First-principles data

Crystal & Symmetry & Case & Method & Remark & Result \\
\hline
C & Fd$\bar{3}$m & divacancy (Va$_{C}$–Va$_{C}$), charge -1, spin 1/2, about Cs symmetry, nucleus: C with 4 C at 1.53 to 1.55 Å, 3.88 Å from the atom with the most spin, mean of 2 alike & DD-PBE0 on HSE06 geometries & may be spin-contaminated & carbon-13 contact hyperfine coupling -26.7 MHz; ¹³C anisotropic hyperfine parameter b (A∥ = a + 2b) -3.81 MHz; spin-up minus spin-down electron count in the atom's Voronoi cell -0.031 electrons \\
4H-SiC & P6$_{3}$mc & vacant carbon site adjacent to gallium substituting for silicon (Va$_{C}$–Ga$_{Si}$), 4H polytype, charge 0, spin 1/2, on the hexagonal site of Si and the quasi-cubic site of C, about Cs symmetry, nucleus: C with 4 Si at 1.88 to 1.91 Å, 1.89 Å from the atom with the most spin & r2SCAN on HSE06 geometries & in a test radical the isotropic part was over 25% off the all-electron value & carbon-13 contact hyperfine coupling 26.8 MHz; ¹³C anisotropic hyperfine parameter b (A∥ = a + 2b) 2.10 MHz \\